Computed values

[harmonic transition-state theory on r2SCAN+rVV10//rev-vdW-DF2] reaction Al(N(CH3)2)(CH3)* → Al(N(CH3)2)* + CH3* on Mo(110) (remark: the same calculation in rev-vdW-DF2 missed its lab check on barriers): log10 of the forward rate constant in s⁻¹ (200 °C) = 5.5, log10 of the forward rate constant in s⁻¹ (300 °C) = 6.5, log10 of the forward rate constant in s⁻¹ (400 °C) = 7.1, log10 of the backward rate constant in s⁻¹ (300 °C, per site at unit coverages) = 5.6
[harmonic transition-state theory on RPBE//rev-vdW-DF2] elementary step SiH₂CH₂CHCH₂* → SiHCH₂CHCH₂* + H* on the Si-terminated (011) surface of MnP-type RhSi (axes b < a < c) (remark: no saddle was found on the path): log10 of the forward rate constant in s⁻¹ (200 °C) = 9.6, log10 of the forward rate constant in s⁻¹ (300 °C) = 10.4, log10 of the forward rate constant in s⁻¹ (400 °C) = 11.0, log10 of the backward rate constant in s⁻¹ (300 °C, per site at unit coverages) = 7.4
[harmonic transition-state theory on rev-vdW-DF2] reaction cyclo[CH(Si)CHCHCHCH]* → (Cp)* + Si* on Si-terminated C54-TiSi2(111) (remark: this method missed its lab check on barriers; the surface itself rearranges): log10 of the forward rate constant in s⁻¹ (200 °C) = 11.0, log10 of the forward rate constant in s⁻¹ (300 °C) = 11.6, log10 of the forward rate constant in s⁻¹ (400 °C) = 12.0, log10 of the backward rate constant in s⁻¹ (300 °C, per site at unit coverages) = 9.4
[harmonic transition-state theory on RPBE//rev-vdW-DF2] fragmentation of surface-bound MoO(NH₃)Cl₂ into surface-bound MoOCl₂ and NH₃ on the (001) face of beta-Mo₂N terminated by molybdenum and nitrogen: log10 of the forward rate constant in s⁻¹ (200 °C) = 4.6, log10 of the forward rate constant in s⁻¹ (300 °C) = 5.9, log10 of the forward rate constant in s⁻¹ (400 °C) = 6.8